| crystal | space group | case | functional | remark | result |
|---|---|---|---|---|---|
| wurtzite SiGe | - | - | DFT (LDA) | - | lowest optical phonon at the zone centre (negative if imaginary) 66.74 cm⁻¹ |
| Cu2HgSnS2Te2 | Fmm2 | - | PET-MAD-S 1.6 (machine-learned potential) | - | lowest optical phonon at the zone centre (negative if imaginary) 25.91 cm⁻¹ |
| Na2SnGeBr6 | #146 | - | DFT-HSE06 | doubtful: the cell's symmetry or starting geometry may have kept it from a lower structure | theoretical smallest direct gap 2.321 eV |
| InBNAs | #160 | - | PET-OMat-S (machine-learned potential) | - | lowest optical phonon at the zone centre (negative if imaginary) 96.12 cm⁻¹ |
| Cd6SeS3Te2 | C2 | +1.2% shear strain between [100] and [010] | DFT-HSE06 | - | mean distance to the nearest neighbour 2.619 Å; shortest distance from S to its first shell of neighbours 2.571 Å; longest distance from S to its first shell of neighbours 2.592 Å |
| Ta-Cr-Ir compound Ta2CrIr | #123 | - | DFT-PBEsol | - | elastic Debye temperature 271.8 K |
| ZrSn2S5Se | #156 | under biaxial strain of +1.6% in the (0001) plane | r²SCAN+D3(BJ) | - | energy relative to the unstrained cell 5.754 meV/atom; mean in-plane stress, positive in tension 2.396 GPa |
| InTaO4 | Cmmm | +3% shear strain between [010] and [100] | DFT-r2SCAN | - | energy relative to the unstrained cell 1.043 meV/atom; shear stress 0.906 GPa |